Formula & Space group & Theory & Result \\
\hline
ScIrIn & P-62m & r2SCAN & mean Bader charge on scandium atoms 1.59 e; mean Bader charge on iridium atoms -1.74 e; mean Bader charge on indium atoms 0.15 e \\
Ti$_2$CoIr$_9$ & P4/mmm & r2SCAN & mean Bader charge on titanium atoms 1.64 e; mean Bader charge on cobalt atoms 0.65 e; mean Bader charge on iridium atoms -0.44 e \\
HfTaSn & I4/mmm & r2SCAN & mean Bader charge on hafnium atoms 1.30 e; mean Bader charge on tantalum atoms 0.19 e; mean Bader charge on tin atoms -1.49 e \\
ZrTaAl$_4$ & F-43m & r2SCAN & mean Bader charge on zirconium atoms 1.14 e; mean Bader charge on tantalum atoms -0.04 e; mean Bader charge on aluminum atoms -0.27 e \\
VNiRuAl & F-43m & r2SCAN & mean Bader charge on vanadium atoms 1.11 e; mean Bader charge on nickel atoms -0.84 e; mean Bader charge on ruthenium atoms -2.14 e; mean Bader charge on aluminum atoms 1.87 e \\
ZrAs & R3m & r2SCAN & mean Bader charge on zirconium atoms 1.61 e; mean Bader charge on arsenic atoms -1.61 e \\
Na3Li3CrBr8 & C2/m & r2SCAN+U+rVV10 & mean Bader charge on sodium atoms 0.87 e; mean Bader charge on lithium atoms 0.91 e; mean Bader charge on chromium atoms 1.28 e; mean Bader charge on bromine atoms -0.83 e \\
CrTiCl$_6$ & C2/c & r2SCAN+U+rVV10 & mean Bader charge on chromium atoms 1.65 e; mean Bader charge on titanium atoms 1.92 e; mean Bader charge on chlorine atoms -0.60 e \\
La$_3$Ag$_2$Au & Cmmm & r2SCAN & mean Bader charge on lanthanum atoms 1.37 e; mean Bader charge on silver atoms -1.22 e; mean Bader charge on gold atoms -1.68 e \\
HfBr4 & P2/c & r2SCAN+rVV10 & mean Bader charge on hafnium atoms 2.28 e; mean Bader charge on bromine atoms -0.57 e \\
CsHgI2F & P21/m & r2SCAN+rVV10 & mean Bader charge on cesium atoms 0.86 e; mean Bader charge on mercury atoms 0.70 e; mean Bader charge on iodine atoms -0.40 e; mean Bader charge on fluorine atoms -0.75 e \\
Sc$_2$ZrRu$_3$ & P4/mmm & r2SCAN & mean Bader charge on scandium atoms 1.50 e; mean Bader charge on zirconium atoms 1.51 e; mean Bader charge on ruthenium atoms -1.50 e \\